Simulation summary

Mg3ZnO4 (Pm-3m)
functional: DFT-HSE06
calculated band gap Eg: 4.18 eV

RbNaPb₂Cl₆ (P4/mmm), pressure: 6 GPa
functional: HSE06+D3(BJ)
calculated band gap Eg: 2.05 eV

SeMoO₆, freestanding sheet
functional: HSEsol
calculated band gap Eg: 0.00 eV

RbNaLi₂Cl₆ (Pmm2), pressure: 3 GPa
functional: DFT-PBEsol
calculated band gap Eg: 0.00 eV

Hf2TiSe4Te2 (P3m1), +2.4% biaxial strain in the (0001) plane
functional: PBE+D3(BJ)
calculated band gap Eg: 0.00 eV

CsAuO (Cmcm)
functional: GW (G₀W₀@LDA)
calculated band gap Eg: 2.54 eV

W₃MoS₃Se₅ (P3m1), -3% [11-20] uniaxial strain
functional: HSE06@PBE
calculated band gap Eg: 0.84 eV

HfTiS₄ (P-3m1)
functional: GW (G₀W₀@PBE)
calculated band gap Eg: 1.25 eV

MgCd₂HgTe₄ (Pm), applied [010]–[100] shear of +2.25%
functional: HSE06@PBE
calculated band gap Eg: 1.36 eV

monoclinic NiWO₄, +2% [100] uniaxial strain
functional: r2SCAN+rVV10
remark: not the ground state
calculated band gap Eg: 1.74 eV
observed: unstrained NiWO4 (wolframite, P2/c): band gap 2.97 eV

AgAlAs₂P₂ (C2), pressure: 1 GPa
functional: HSE06@PBE
calculated band gap Eg: 1.63 eV

In₄Al₂As₅Sb (Cm)
functional: r2SCAN0
calculated band gap Eg: 1.33 eV